Computed values

Q: What does HSE06 hybrid DFT give for Pt replacing Al in wurtzite AlN (space group #186) (charge 0, spin 3/2, about C3v symmetry, nucleus: Al with 4 N at 1.89 to 1.91 Å, 5.02 Å from the atom with the most spin) (remark: the isotropic part lacks core polarization)?
A: The principal ²⁷Al hyperfine coupling of smallest magnitude is 2.13 MHz, the principal ²⁷Al hyperfine coupling of second-largest magnitude is 2.13 MHz and the ²⁷Al principal hyperfine constant Aii (largest in magnitude) is 3.41 MHz.

Q: What does HSE06 hybrid DFT give for the complex formed by Zn replacing Al and Hf replacing Al in alpha-Al2O3 (charge +1, spin 1/2, about C1 symmetry, nucleus: Al with 6 O at 1.83 to 1.99 Å, 1.95 Å from the atom with the most spin) (remark: HSE06, which gave the structure, may spread the hole too far; the isotropic part lacks core polarization)?
A: The principal ²⁷Al hyperfine coupling of smallest magnitude is -12.1 MHz, the principal ²⁷Al hyperfine coupling of second-largest magnitude is -14.1 MHz and the ²⁷Al principal hyperfine constant Aii (largest in magnitude) is -14.3 MHz.

Q: What does HSE06 hybrid DFT give for the complex formed by an interstitial Cu atom and Al replacing Hf in monoclinic HfO2 (space group #14) (charge -1, spin 1/2, about C1 symmetry, nucleus: Al with 5 O at 1.84 to 2.00 Å and 1 Cu at 2.53 Å, part of the defect, 2.53 Å from the atom with the most spin) (remark: this charge is never the stable one; the isotropic part lacks core polarization)?
A: The principal ²⁷Al hyperfine coupling of smallest magnitude is -0.75 MHz, the principal ²⁷Al hyperfine coupling of second-largest magnitude is -1.26 MHz and the ²⁷Al principal hyperfine constant Aii (largest in magnitude) is -1.62 MHz.